compound, system, method, remark, "activation energy of the reaction from the adsorbed state, from the local Arrhenius slope at 250 °C [eV]", "lg(k/s⁻¹) for the reaction starting from the adsorbed state, 250 °C", lg of the reactive collision probability at the surface at 250 °C
clean W(110), "reaction HfCp(NMe2)3 → C11H22HfN3* + H* (by C-H scission; HfCp(NMe2)3 = (cyclopentadienyl)tris(dimethylamido)hafnium) at a full inhibitor layer of butylamine (bound by BuNH2 → C4H10N* + ½ H2; 6.1 per nm²), surface cell area 1.48 nm², p = 10 Pa", transition-state theory on optB88-vdW//r2SCAN+rVV10, "not checked against measurements; from a constrained structure, not a true saddle; the inhibitors move aside, over an unknown barrier; with estimated vibrations", 8.16, -70.4, -82.9